| Formula | Space group | System | Functional | Remark | Result |
|---|---|---|---|---|---|
| reaction Ru(cymene)* + O* → Ru* + cyclo[C(CH(CH3)2)CH(O)CHC(CH3)CHCH]* on Ru(0001) | - | cymene: p-cymene | r2SCAN+rVV10//rev-vdW-DF2 | this method puts whole depositions too far uphill | reaction energy for separately adsorbed reactants and products 1.14 eV |
| interstitial zinc impurity in amorphous hydrogenated carbon (a-C:H, 36% H) | - | Fermi level at mid-gap | r2SCAN+rVV10 on r2SCAN geometries | not checked against measurements; the glass is a bond-switching model; no lower charge was tried | stable charge state q 0.00 e |
| gas-phase dissociative ionization e⁻ + GeH2(thf) → GeH2 + THF⁺ + 2 e⁻ | - | thf: tetrahydrofuran | PBE0-D3(BJ)//ωB97X-D3(BJ) | not checked against measurements | thermochemical onset at 0 K 9.82 eV |
| free pair of neutral calcium and germanium atoms | - | lowest electronic state found, relative to the separate atoms | scalar-relativistic Hartree-Fock | not checked against measurements | pair potential V(r) at r = 0.2 Å 11724.9 eV; pair potential V(r) at r = 0.25 Å 7145.7 eV; pair potential V(r) at r = 0.3 Å 4624.8 eV; pair potential V(r) at r = 0.35 Å 3165.3 eV; pair potential V(r) at r = 0.4 Å 2270.4 eV; pair potential V(r) at r = 0.45 Å 1656.6 eV |
| cubic RuSi (ruthenium monosilicide) | No. 221 | free-standing 0.81 nm diameter [100] nanowire, 12 atoms per repeat, as Ru6Si6, 300 K, current along the wire | RPBE on rescaled r2SCAN geometries | not checked against measurements; functionals differ widely on its moments; its moments gain little, and may vanish with more k-points | ballistic conductance for a Fermi level shift of -0.2 eV 4.97 G₀; ballistic conductance for a Fermi level shift of -0.1 eV 6.75 G₀; ballistic conductance for a Fermi level shift of +0.1 eV 5.22 G₀; ballistic conductance for a Fermi level shift of +0.2 eV 5.11 G₀ |
| alpha-alumina | - | Ag interstitial defect | DD-RSH-CAM | a lower state may be missing; the carriers may be the host's own; a further charge may be stable; this method missed its lab check | lowest stable charge state -1 e |
| free-standing β-Ga2O3 (001) slab (C2/m phase) with 6 cation layers | - | indexed on a 12.2 × 3.0 × 5.8 Å cell, at -2% biaxial strain, bare | r2SCAN+rVV10 | the same calculation in HSE06 missed its lab check; the k-mesh can miss a band edge | mean bulk-based ionization potential (IP) of the top and bottom surfaces 8.37 eV |
| reaction Ta((CH3)3CN)(N(CH3)2)(NH3)* → Ta((CH3)3CN)(N(CH3)2)* + NH3* on N-terminated ε-TaN(10-11) | - | - | RPBE//rev-vdW-DF2 | - | reaction barrier measured from the adsorbed reactant 0.53 eV |